First-principles data

According to PBE+D3(BJ), ordered In0.5Ga0.5S0.5Te0.25Se0.25 (space group #156) has a configurational energy (P31m ordering taken as zero) of 3.803 meV atom⁻¹.